Within r2SCAN, an In atom (bonded to 6 O; 3.74 Å from the defect) at interstitial H (charge -1; as a hydroxyl; nearest metals Ga at 2.5 Å, Zn at 2.5 Å, In at 2.6 Å, In at 2.6 Å and Zn at 3.3 Å) in amorphous InGaZnO4 quenched at 3 K/ps (remark: such values missed their lab check, which had only other elements; a learned potential made the glass; it may ionize in a larger cell; metals trap two of the electrons, and in HSE06 such forms are almost never as stable as charge +1) is found to have a QCC C_Q for In-115 of 283 MHz and an EFG asymmetry parameter η of 0.32.